A free-standing 0.71 nm thick (100) film of CoSi2 (Fm-3m) (5 atomic layers, both faces Si-terminated, with 7.1 F atoms/nm² adsorbed in an ordered layer on the top face, 300 K, current along [011]) was studied in DFT (r2SCAN) (remark: not checked against measurements), where its G_ball/W equals 6.54 G₀/nm, its Sharvin conductance per unit area equals 0.715 ×10¹⁵ S/m², its ballistic conductance per unit area relative to bulk equals 0.895, its σ/σ_bulk (same constant τ) equals 0.703 and its ballistic conductance normalised by that of the bare film for the same transport direction equals 0.912. Within rev-vdW-DF2, the reaction COH* → OH* + C* on Ni/Si-terminated NiSi(010) (axes b < a < c) (remark: not checked against measurements) is found to have a surface reaction energy ΔE, each adsorbate in its own cell of -1.20 eV. A zinc dopant on a magnesium site in periclase (magnesium oxide) (with 1 × 10²⁰ cm⁻³ of charge-neutral defects) was studied in PBEsol (partly with r2SCAN force constants) + T-matrix and Boltzmann transport (remark: the same calculation in r2SCAN missed its lab check), where its lattice contribution to the thermal conductivity at 200 K equals 68.3 W/m·K, its lattice contribution to the thermal conductivity at 400 K equals 34.3 W/m·K and its lattice contribution to the thermal conductivity at 600 K equals 22.0 W/m·K. an isolated P adatom on Co(0001) was studied in transition-state theory on RPBE (remark: the same calculation in r2SCAN+rVV10 missed its lab check on barriers; only a scale, as the barrier is under 3 kT), where its adatom hop rate per path along the easy diffusion direction at 400 °C equals 3.9e+11 s⁻¹. the splitting of a free WSF3 molecule into neutral WF3 and S fragments was studied in B2GP-PLYP-D3(BJ)//ωB97X-D3(BJ) (remark: not checked against measurements; a ground state's spin is unsure), where its bond dissociation energy D_0 equals 5.12 eV. A surface Al atom (bonded to 6 Ni and 4 Al, and to I of the adsorbate; 0.1 Å below the adsorbate-free surface's top heavy atom; one of 4 alike) beside reacted SiI4 (split into Si (on Al and Ni) and 4 × I (on Al and Ni)) on clean NiAl(110) slab (adsorbate coverage of 1.08 per nm²) was studied in RPBE ΔSCF on r2SCAN+rVV10 geometries (remark: its lab check passed, but had no case like this; its calibration, in a metal, may not carry over; other products may be lower), where its aluminum 2p3/2 electron binding energy below the Fermi level after calibration against a single experimental peak equals 72.73 eV. A carbon dopant on a silicon site in quartz (silica) (P3221) (μ_i = μ_i(pure element) for every species) was studied in rev-vdW-DF2 with HSE06 band edges (remark: not checked against measurements), where its defect formation energy at mid-gap equals 6.36 eV and its most stable charge state with the Fermi level at midgap equals 0.00 e. layered hexagonal (held flat) Al0.83Sc0.17N with compensating vacancies on 2.08% of the cation sites and compensating vacancies on 2.08% of the N sites (zero external stress, random alloy modelled by one Al39Sc8N47 SQS) was studied in r2SCAN+rVV10, where its cell parameter a equals 3.352 Å and its c-axis lattice parameter equals 4.243 Å. an isolated neutral Cl–Os atom pair (lowest potential curve found, separated-atom asymptote set to zero) was studied in scalar-relativistic LDA (remark: not checked against measurements), where its interaction energy at a separation of 0.3 Å equals 7504.3 eV, its interaction energy at a separation of 0.35 Å equals 5021.4 eV, its interaction energy at a separation of 0.4 Å equals 3470.3 eV, its interaction energy at a separation of 0.45 Å equals 2443.6 eV, its interaction energy at a separation of 0.5 Å equals 1755.4 eV and its interaction energy at a separation of 0.6 Å equals 967.7 eV. Within r2SCAN+rVV10, a perovskite SrTiO3/BaZrO3 (001) superlattice (2 and 2 cation planes in turn, stress-free, space group Pc, pseudocubic axes a ≤ b) (remark: not checked against measurements; the cell is polar, so this may be a frozen ferroelectric's response; omits the quantum motion that keeps real SrTiO3 non-polar) is found to have a formal-charge ionic polarization of 19.0 μC/cm2. Within r2SCAN on HSE06 geometries, a silicon monovacancy complexed with a phosphorus dopant on a germanium site in zincblende Si0.5Ge0.5 (F-43m) (an ordered alloy, charge 0, spin 1/2, about Cs symmetry, nucleus: Ge with 3 Si at 2.41 to 2.50 Å, 3.64 Å from the atom with the most spin, mean of 2 alike) (remark: rough, as it's sensitive to the k-mesh; the isotropic part lacks core polarization) is found to have an a_iso(⁷³Ge) of -26.4 MHz and a ⁷³Ge axial hyperfine parameter b (defined by A∥ = a + 2b) of -1.29 MHz. polar orthorhombic (Pca21) Hf0.5Zr0.5O2 with Ba on 3.12% of the cation sites and compensating vacancies on 1.56% of the O sites ((001) film at -2% biaxial strain, one quasi-random Zr16Hf15BaO63 cell) was studied in r2SCAN+rVV10, where its cell volume per cation equals 32.93 Å3, its mean polar displacement of the anions from their fluorite sites equals 0.307 Å and its mean of the two in-plane normal stresses (positive in tension) equals -9.3 GPa. Within PBEsol (partly with r2SCAN force constants) + T-matrix and Boltzmann transport, Ca on Hf's site in monoclinic HfO2 (P21/c) (charge -2, no free-carrier scattering, 1e20 defects/cm³) (remark: the same calculation in r2SCAN missed its lab check on dopants that give free carriers; the defect's scattering is probably a little low; the host's anharmonic force constants fit less well than usual) is found to have an average phonon-defect scattering rate at 1.5 THz due to force-constant changes only of 2.2 ns⁻¹, an average phonon-defect scattering rate at 2 THz due to force-constant changes only of 7.9 ns⁻¹, an average phonon-defect scattering rate at 3 THz due to force-constant changes only of 32 ns⁻¹, an average phonon-defect scattering rate at 4 THz due to force-constant changes only of 48 ns⁻¹, an average phonon-defect scattering rate at 6 THz due to force-constant changes only of 75 ns⁻¹ and an average phonon-defect scattering rate at 8 THz due to force-constant changes only of 71 ns⁻¹. BN(CH3)2 adsorbed on the W (110) facet was studied in rev-vdW-DF2, where its net QTAIM charge on the adsorbate equals -0.58 e, its adsorbate-induced work function change, one adsorbate per 1.14 nm² equals -0.69 eV and its highest harmonic wavenumber of the adsorbate equals 2999 1/cm. an isolated neutral He–Cl atom pair (lowest electronic state found, unrestricted calculation) was studied in scalar-relativistic r2SCAN, where its expectation value of S² at a separation of 1.2 Å equals 0.75, its expectation value of S² at a separation of 1.3 Å equals 0.75, its expectation value of S² at a separation of 1.4 Å equals 0.76, its expectation value of S² at a separation of 1.5 Å equals 0.76, its expectation value of S² at a separation of 1.6 Å equals 0.76 and its expectation value of S² at a separation of 1.8 Å equals 0.76. The reaction MoCl5 → MoCl4* + Cl* at a full inhibitor layer of acetic acid (bound by AcOH + OH* → C2H3O2* + H2O; 5.7 per nm²), less one molecule per cell, on wurtzite CoO(0001) with 5.7 bridging OH per nm² (a model of cobalt's native oxide) (1.40 nm² cell) was studied in optB88-vdW//r2SCAN+rVV10 (remark: not checked against measurements; in the adsorbed product the ligand only bridges to the surface; other bonds change too; this method nearly closes the oxide's gap), where its energy change of reaction from isolated reactants to adsorbed products equals -3.10 eV. Rh on Ga's site in CuAu-ordered GaAlAs2 (P-4m2) (an ordered alloy, with the pure elements as reservoirs) was studied in rev-vdW-DF2 with HSE06 band edges (remark: not checked against measurements), where its defect formation energy at mid-gap equals 2.06 eV and its most stable charge state with the Fermi level at midgap equals 0.00 e. Antisite disorder in IrAl (Pm-3m) (long-range order parameter 0.91, where 1 is ordered and 0 random) was studied in DFT-PBEsol (remark: a cell changed shape, which a film might not allow), where its ρ_calc equals 13.4 g cm⁻³ and its volumetric strain with respect to the ideal crystal with an equal number of sites (error bar of at least 0.5 percentage points) equals 1.3 %. P42/mnm SnO2 with [Bi_Sn] = 1.1×10²¹ cm⁻³ (4.17% of Sn sites) (periodically repeated neutral dopants, lattice constants fixed at the undoped r2SCAN values, no SOC) was studied in LAK on r2SCAN geometries (remark: not checked against measurements; its carriers are neither clearly free nor bound), where its theoretical mean energy of the majority-spin Bi s level in the gap (above the valence band edge) equals 1.43 eV, its theoretical bottom of the majority-spin Bi s level in the gap (above the valence band edge) equals 1.18 eV, its theoretical top of the majority-spin Bi s level in the gap (above the valence band edge) equals 1.51 eV, its filling of the majority-spin Bi s level in the gap equals 100 % and its share on Bi of the majority-spin Bi s level in the gap equals 31 %. A scandium dopant on a nickel site in nickel disilicide (Fm-3m) was studied in DFT-PBEsol (remark: not checked against measurements), where its diagonal component of the isotropic elastic dipole tensor, P_11 = P_22 = P_33 (positive for lattice expansion) equals 19.8 eV. 0.463 at.% Ga-substituted Si (Fd-3m, impurity density 2.3×10²⁰ cm⁻³) (periodically repeated neutral dopants, lattice constants fixed at the undoped r2SCAN values, no SOC) was studied in LAK on r2SCAN geometries (remark: not checked against measurements), where its Fermi energy below the valence band edge for jellium doping of the pure host to the same hole density equals 0.117 eV. Within DFT-PBEsol, polar orthorhombic HfO2 (space group 29) with cation-site Mg at 3.12% and compensating O vacancies on 1.56% of the O sublattice ((001)-oriented film at 0% epitaxial strain, biaxial, one Hf31MgO63 special quasirandom structure, uniform switching through the t-phase) (remark: the same calculation in r2SCAN+rVV10 missed its lab check; the tetragonal structure is distorted; real films switch at far lower fields) is found to have an intrinsic E_c from the steepest slope of the path (forward) of 17.7 MV/cm and an intrinsic coercive field from the maximum slope of the switching path, backward of 14.9 MV/cm. Within DFT (r2SCAN), an O atom (neighbours In at 2.10 Å (which has 4 O), In at 2.20 Å (6 O), In at 2.21 Å (5 O), In at 2.29 Å (6 O); 3.2 Å from the defect) at an O vacancy (charge +1; the missing O was bonded to 3 In; nearest metals In at 1.9 Å, In at 2.1 Å, In at 2.2 Å, Zn at 3.5 Å and Zn at 3.6 Å) in amorphous In-Zn oxide (In:Zn = 2:1) (remark: not checked against measurements; a learned potential made the glass; the structure isn't a minimum in HSE06; it may ionize in a larger cell; this form is never the stable one in HSE06) is found to have an isotropic ¹⁷O hyperfine constant a_iso of -48.5 MHz, a principal value of A(¹⁷O) with the smallest magnitude of -39.3 MHz, a ¹⁷O hyperfine tensor eigenvalue of second-largest magnitude of -39.6 MHz and a ¹⁷O hyperfine tensor eigenvalue of greatest magnitude of -66.5 MHz. Within r2SCAN+rVV10, the reaction PH3(g) → PH2* + H* (dissociative adsorption) at the two atoms of one dimer (bare Si and bare Si) on clean Si(001)-2×1, with one As atom in the nearest like top site that isn't bonded to the site (2.36 nm² cell) is found to have a R(P-Si) in the transition-state geometry, new bond of 2.28 Å, a R(H-Si) in the transition-state geometry, new bond of 2.08 Å, a d(P–H) at the TS (bond cleaved) of 1.56 Å and a lower bound on the imaginary frequency of the transition state of 897 1/cm.